Simulation summary

* Sc2HfVO6 (No. 146): r2SCAN+U net magnetic moment μ 0.00 μB/atom
* cobalt ultraphosphate (CoP4O11) (No. 14): r2SCAN+U net magnetic moment μ 0.00 μB/atom
* Rb2Ag2PaSe4 (No. 12): r2SCAN+rVV10 net magnetic moment μ 0.00 μB/atom
* KCeBr4 (No. 12): r2SCAN+rVV10 net magnetic moment μ 0.17 μB/atom
* CsCoCrF6 (No. 12): r2SCAN+U net magnetic moment μ 0.00 μB/atom
* Rb2Y2NpO6 (No. 12): r2SCAN meta-GGA net magnetic moment μ 0.00 μB/atom
* CrAl3 (I4/mmm): r2SCAN meta-GGA net magnetic moment μ 0.00 μB/atom
* ZnMnCl6 (No. 162): r2SCAN+U+rVV10 net magnetic moment μ 0.00 μB/atom